At the PBEsol level, the band of the rock of CH3 bonded to C (mixed with the C-C stretch of CH3 bonded to C; the 3rd highest in wavenumber of 8 such; 2 modes per cell) at the reacting site after the step SiH3(NiPr2) → SiH3* + NiPr2* on clean Mo(110) surface (simulation cell of 1.1 nm²) (remark: such values missed their lab check in r2SCAN+rVV10; the product may have lower forms) shows an ω_harm (intensity-weighted mean) of 908 1/cm.

According to r2SCAN ΔSCF, an O atom (neighbours Zn at 1.94 Å (which has 4 O), Zn at 2.00 Å (4 O), In at 2.11 Å (4 O), In at 2.11 Å (6 O); 2.87 Å from the defect) at an O vacancy holding two H (charge 0; as two H on metals; the missing O was bonded to 1 In and 2 Zn; nearest metals Zn at 1.9 Å, In at 2.1 Å, Zn at 2.1 Å, Zn at 2.8 Å and Zn at 3.0 Å) in amorphous 5:1:6 indium-gallium-zinc oxide (remark: not checked against measurements; a learned potential made the glass; includes a lasting rearrangement of the glass) has an O 1s core-level shift (CLS) from the mean O binding energy in the pristine film of -0.21 eV.